DFT results

Within r2SCAN, rhombohedral GaCr<sub>2</sub>V<sub>4</sub> (R-3m, #166) (remark: With all its spins parallel, the crystal lies 31 meV per spin above this order in r2SCAN, which is far less than in the model. So its spins don't follow the model, and none of these values can be relied on) is found to have a mean spins with what they induce (Cr) of 2.41 μB.
Within r2SCAN, orthorhombic Ru<sub>2</sub>Ba<sub>5</sub>O<sub>10</sub> (C222<sub>1</sub>, #20) is found to have a mean spins with what they induce (Ru) of 2.85 μB.
Within r²SCAN+U+rVV10, triclinic ordered Cs<sub>0.5</sub>Rb<sub>0.5</sub>CoCl<sub>4</sub> (P-1, #2) is found to have a mean spins with what they induce (Co) of 4 μB.
orthorhombic MoMnTeO<sub>6</sub> (P2<sub>1</sub>2<sub>1</sub>2, #18) was studied in r²SCAN+U+rVV10, where its mean spins with what they induce (Mn) equals 5 μB.
monoclinic K<sub>2</sub>FeF<sub>5</sub>·H<sub>2</sub>O (C2/c, #15) was studied in r²SCAN+U, where its mean spins with what they induce (Fe) equals 5 μB.
monoclinic MoNaF<sub>6</sub> (C2/m, #12) was studied in r²SCAN+U, where its mean spins with what they induce (Mo) equals 1 μB.
Within r²SCAN+U+rVV10, orthorhombic Pb<sub>5</sub>Cu<sub>2</sub>(CO<sub>3</sub>)(SO<sub>4</sub>)<sub>3</sub>(OH)<sub>6</sub> (Pmn2<sub>1</sub>, #31) is found to have a mean spins with what they induce (Cu) of 1 μB.
monoclinic Ru<sub>2</sub>SrBa<sub>3</sub>O<sub>9</sub> (C2/c, #15) was studied in r2SCAN, where its mean spins with what they induce (Ru) equals 2.82 μB.
Within r²SCAN+U, monoclinic MoScAc<sub>2</sub>O<sub>6</sub> (P2<sub>1</sub>/c, #14) is found to have a mean spins with what they induce (Mo) of 3 μB.
double perovskite OsInCa<sub>2</sub>O<sub>6</sub> was studied in r2SCAN, where its mean spins with what they induce (Os) equals 3 μB.
tetragonal Pt<sub>3</sub>VCa<sub>2</sub>Si<sub>4</sub> (P-4m2, #115) was studied in r2SCAN (remark: With all its spins parallel, the crystal lies 25 meV per spin above this order in r2SCAN, which is far less than in the model. So its spins don't follow the model, and none of these values can be relied on), where its mean spins with what they induce (V) equals 2.2 μB.
MnSn2F6 (C2/c) was studied in r²SCAN+U+rVV10, where its mean spins with what they induce (Mn) equals 5 μB.